First-principles data

Formula & Space group & System & lab value & Method & Result \\
\hline
BaSnH & P2$_{1}$/m & - & - & DFT-r2SCAN & mean atomic volume 27.3 Å3/atom \\
SrCaO$_{2}$ & R$\bar{3}$m & - & - & a calculation of effective masses (r²SCAN on HSE06's structure, without spin-orbit coupling) & r2SCAN-calculated average m$_{h}$* 1.48 mₑ; DOS effective mass of electrons m$_{de}$ 1.27 mₑ; electron effective mass in the lightest direction 0.54 mₑ; largest principal value of the conduction-band effective mass tensor 0.56 mₑ; splitting between the lowest and next conduction bands at the conduction band minimum 3.48 eV; hole density-of-states effective mass 2.76 mₑ \\
Na$_{2}$HgSnS$_{4}$ & I$\bar{4}$2m & - & - & DFT-r2SCAN & density ρ 3.80 g/cm3; energy relative to competing phases 56 meV per atom; crystal binding energy relative to isolated atoms 2.99 eV/atom \\
Al$_{2}$BP$_{2}$O$_{8}$(PO$_{4}$) & I$\bar{4}$ & - & - & DFT-r2SCAN & density ρ 2.46 g/cm3; energy relative to competing phases 33 meV per atom; crystal binding energy relative to isolated atoms 5.90 eV/atom \\
HfSnN2 & R3m & - & - & optB86b-vdW & calculated band gap 0.43 eV \\
CaInBr$_{3}$ & Cmcm & - & - & vdW-DF-cx & mean atomic volume 31.4 Å3/atom \\
RbCuO & Cmcm & - & - & r²SCAN+rVV10 & pressure coefficient of the mean refractive index 28.00 10⁻³ per GPa; stress-optical constant C$_{max}$ 60.5 per TPa; largest longitudinal-mode acousto-optic figure of merit 201.85 10⁻¹⁵ s³/kg; max. Brillouin FOM (n⁷p²/ρv) 1070.8 10⁻⁹ m² s/kg \\
LaBiCu$_{2}$S$_{4}$ & Pm & - & - & DFT-r2SCAN & net spin moment 0.00 μB/atom \\
MoP$_{2}$Se$_{2}$ & P6$_{3}$/mmc & - & - & DFT-HSE06 & calculated direct gap E$_{g}$^dir 1.95 eV \\
alpha-PdCl2 & Pnnm & temperature: 600, doping: 21 & - & a constant relaxation time in r²SCAN with spin-orbit coupling & Seebeck coefficient at 600 K and an electron concentration of 10²¹ cm⁻³ in the constant relaxation time approximation -145 μV K⁻¹; Seebeck coefficient at 600 K and a hole concentration of 10²¹ cm⁻³ in the constant relaxation time approximation 225 μV K⁻¹ \\
PdPt3 & Pm-3m & - & - & r²SCAN+rVV10 & density ρ 19.13 g/cm3; energy relative to competing phases 5 meV per atom; crystal binding energy relative to isolated atoms 5.68 eV/atom; density of states at the Fermi level 1.80 per eV per atom \\
BaPdS$_{2}$ & Cmcm & temperature: 300 & - & PET-OMAD, anharmonic (SCPH), on a structure that the potential relaxed and DFT didn't & static ω$_{min}$ in the supercell (SCPH, ML potential, T = 300 K) 24 1/cm; static ω of the softest cell-doubling phonon (T = 300 K, SCPH, ML potential) 32 1/cm; static SCPH frequency of the lowest zone-center optical mode (when polar) at 300 K using an MLIP 52 1/cm; σ^A(300 K) from SCPH using an ML potential 0.24; SCPH phonon free energy at 300 K using a machine learning interatomic potential -27.9 meV per atom; temperature above which the structure is dynamically stable by SCPH with a machine-learning interatomic potential 0.0 K \\
BaO & P6$_{3}$/mmc & - & BaO (NaCl type, Fm-3m): smallest direct gap 3.98 eV (single crystal, 2 K, direct gap at X point) & DFT-HSE06 & calculated direct gap E$_{g}$^dir 3.75 eV \\
Ti$_{2}$TaN$_{3}$ & Immm & - & - & DFT-r2SCAN & mean atomic volume 9.9 Å3/atom \\
Li2HfN2 & P-3m1 & - & - & DFT-PBEsol & net spin moment 0.00 μB/atom \\
Zn$_{2}$H$_{4}$C(CO$_{3}$)(OH)$_{2}$ & Cmm2 & - & - & DFT-r2SCAN & enthalpy of formation -1.01 eV/atom \\
cubic GeTe & Fm-3m & - & - & DFT-r2SCAN & calculated E$_{P}$ at the smallest direct gap 13.12 eV; calculated absorption onset offset E$_{onset}$ − E$_{g}$ 0.01 eV \\
SnF$_{2}$ & Fdd2 & - & - & DD-r²SCANH with spin-orbit coupling & calculated band gap 6.10 eV \\
C49 HfSi2 & Cmcm & - & - & r²SCAN, for the best-conducting or the mean polarisation & lowest plasmon resonance energy (max-conductivity or avg. polarization) 19.01 eV \\
Na$_{2}$Ca$_{2}$I$_{3}$Br$_{3}$ & R3 & - & - & DFT-r2SCAN & density ρ 3.52 g/cm3; crystal binding energy relative to isolated atoms 3.29 eV/atom \\
ScNbOs$_{2}$ & Fm$\bar{3}$m & - & - & DFT-r2SCAN & enthalpy of formation -0.52 eV/atom \\
NaIrPbH$_{6}$ & F$\bar{4}$3m & - & - & DFT-r2SCAN & mean atomic volume 11.4 Å3/atom \\
hexagonal CsCdF3 & P63/mmc & - & - & DFT-r2SCAN & enthalpy of formation -2.63 eV/atom \\
LaCuSb$_{2}$ & P4/nmm & - & - & DFT-r2SCAN & net spin moment 0.00 μB/atom \\